Simulation summary

clean NiAl(110) slab, C atom (bonded to O, and to Ni of the surface) of intact adsorbed CO, 1.08 nm⁻² coverage; r²SCAN+rVV10; interatomic distance between bonded C and O atoms: 1.15 angstrom; C(adsorbate)-Ni(surface) bond distance: 1.75 angstrom; vertical position with respect to the top non-H surface atom prior to adsorption: 1.8 angstrom
bare Pnma-NiSi(010) (shortest cell edge along b), C atom (in C2F3O; bonded to O and C, and to Si and Ni of the surface) of reacted CF3COOH (split into OH (on Si) and C2F3O (on Ni and Si)), 0.89 nm⁻² coverage; r²SCAN+rVV10 (remark: the thin slab distorts; the surface is metastable, as it has a lower form; other products may be lower); interatomic distance between bonded C and O atoms: 1.39 angstrom; r(C-C): 1.50 angstrom; C(adsorbate)-Si(surface) bond distance: 1.86 angstrom; C(adsorbate)-Ni(surface) bond distance: 2.11 angstrom; vertical position with respect to the top non-H surface atom prior to adsorption: 1.3 angstrom